DFT results

formula & symmetry & case & theory & remark & result \\
\hline
beta-Si₃N₄ & P6₃/m & Re incorporated on the Si sublattice, overall spin moment 0 μB when the defect charge is -1, 1 μB when it is -2, metastable arrangement when it is -1 & HISS & one charge is never the lowest (negative U); such values missed their lab check & vertical emission energy for radiative capture of an electron by the defect in charge state -1 2.78 eV; vertical defect-to-conduction-band transition energy, initial charge -2 4.59 eV; Eem for hole capture at q = -2 (vertical, if radiative) 2.04 eV; E_abs for hole photoemission to the valence band from q = -1 (vertical) 3.85 eV \\
monoclinic HfO2 & P21/c & As on O's site, on the O site with 4 Hf neighbours at a mean 2.20 Å, net spin 0 μB at charge +3 and 1 μB at charge +2, in a metastable form at charge +2 & r²SCAN & it has rearranged away from the named sites; one charge is never the lowest (negative U); the host also self-traps holes; such energies were too low in their lab check & Eem for hole capture at q = +2 (vertical, if radiative) 1.10 eV \\
4H-SiC & P6₃mc & As–vacancy defect pair (As_Si–V_C), at h-C and h-Si lattice sites, total magnetization 1 μB for q = +2 and 0 μB for q = +1 & HISS & such values missed their lab check & vertical emission energy for radiative capture of an electron by the defect in charge state +2 1.99 eV; vertical defect-to-conduction-band transition energy, initial charge +1 2.98 eV; Eem for hole capture at q = +1 (vertical, if radiative) 0.70 eV; E_abs for hole photoemission to the valence band from q = +2 (vertical) 1.69 eV \\
monoclinic Ga₂O₃ & - & Li incorporated on the Ga sublattice, Ga site with 4 O ligands, mean bond length 1.84 Å, net spin moment 3 μB when the charge is +1 and 2 μB when it is 0, metastable geometry at charge 0 & DD-r2SCAN & the spin is unsure; such values missed their lab check & vertical emission energy for radiative capture of an electron by the defect in charge state +1 2.29 eV; vertical defect-to-conduction-band transition energy, initial charge 0 4.97 eV \\
diamond cubic Si & - & Al–Au defect pair (Al_Si–Au_Si), total magnetic moment 1 μB for q = +1 and 2 μB for q = 0 & HSE & the spin is unsure; such energies were too low in their lab check & vertical emission energy for radiative capture of an electron by the defect in charge state +1 0.91 eV; vertical defect-to-conduction-band transition energy, initial charge 0 1.06 eV; Eem for hole capture at q = 0 (vertical, if radiative) 0.08 eV; E_abs for hole photoemission to the valence band from q = +1 (vertical) 0.23 eV \\
α-Al₂O₃ & R-3c & Ca incorporated on the Al sublattice, total magnetic moment 2 μB for q = +1 and 1 μB for q = 0 & HSE & such energies were too low in their lab check & vertical emission energy for radiative capture of an electron by the defect in charge state +1 5.93 eV; E_abs for hole photoemission to the valence band from q = +1 (vertical) 2.18 eV \\
bixbyite In₂O₃ & - & Be incorporated on the In sublattice, In site type: 6 × O at mean 2.19 Å, spin polarization 1 μB at q = 0 and 0 μB at q = -1 & HISS & the same atoms are lower as another defect; the host also self-traps holes; such values missed their lab check & Eem for hole capture at q = -1 (vertical, if radiative) 0.44 eV; E_abs for hole photoemission to the valence band from q = 0 (vertical) 2.96 eV \\
low quartz (SiO₂) & - & Fe in an interstitial position, total magnetic moment 4 μB for q = 0 and 3 μB for q = -1 & HSE & such energies were too low in their lab check & vertical emission energy for radiative capture of an electron by the defect in charge state 0 0.07 eV; vertical defect-to-conduction-band transition energy, initial charge -1 2.71 eV; Eem for hole capture at q = -1 (vertical, if radiative) 5.11 eV; E_abs for hole photoemission to the valence band from q = 0 (vertical) 7.75 eV \\
monoclinic ZrO2 & P21/c & vacancy of Zr, net spin 1 μB at charge -3 and 0 μB at charge -4 & DD-r2SCAN & one charge is never the lowest (negative U); the host also self-traps holes; such values missed their lab check & Eem for hole capture at q = -4 (vertical, if radiative) 0.78 eV; E_abs for hole photoemission to the valence band from q = -3 (vertical) 3.92 eV \\
wurtzite AlN & P6₃mc & Y–vacancy defect pair (Y_Al–V_Al), overall spin moment 2 μB when the defect charge is -1, 1 μB when it is -2, metastable arrangement when it is -2 & HISS & such values missed their lab check & vertical emission energy for radiative capture of an electron by the defect in charge state -1 2.79 eV; vertical defect-to-conduction-band transition energy, initial charge -2 4.62 eV; Eem for hole capture at q = -2 (vertical, if radiative) 1.99 eV; E_abs for hole photoemission to the valence band from q = -1 (vertical) 3.83 eV \\
HfZrO4 & Pc & Mn on Hf's site, net spin 3 μB at charge 0 and 4 μB at charge -1 & DD-r2SCAN & such values missed their lab check & vertical emission energy for radiative capture of an electron by the defect in charge state 0 2.63 eV; vertical defect-to-conduction-band transition energy, initial charge -1 5.56 eV \\
zinc-blende InP & - & Ir incorporated on the In sublattice, total magnetic moment 0 μB for q = +2 and 1 μB for q = +1 & HSE & such energies were too low in their lab check & vertical emission energy for radiative capture of an electron by the defect in charge state +2 0.85 eV; vertical defect-to-conduction-band transition energy, initial charge +1 1.22 eV; Eem for hole capture at q = +1 (vertical, if radiative) 0.13 eV; E_abs for hole photoemission to the valence band from q = +2 (vertical) 0.50 eV \\
InGaZnO4 & P2/m & interstitial H next to interstitial O, with its cations ordered, net spin 1 μB at charge 0 and 0 μB at charge -1 & HISS & one charge is never the lowest (negative U); such values missed their lab check & vertical emission energy for radiative capture of an electron by the defect in charge state 0 0.33 eV; vertical defect-to-conduction-band transition energy, initial charge -1 3.55 eV; Eem for hole capture at q = -1 (vertical, if radiative) 0.49 eV; E_abs for hole photoemission to the valence band from q = 0 (vertical) 3.71 eV \\
zinc-blende SiGe & F-43m & interstitial H, an ordered alloy, net spin 0 μB at charge +1 and 1 μB at charge 0, in a metastable form at charge 0 & DD-r2SCAN & one charge is never the lowest (negative U); such values missed their lab check & vertical emission energy for radiative capture of an electron by the defect in charge state +1 0.27 eV; vertical defect-to-conduction-band transition energy, initial charge 0 0.40 eV; Eem for hole capture at q = 0 (vertical, if radiative) 0.70 eV; E_abs for hole photoemission to the valence band from q = +1 (vertical) 0.83 eV \\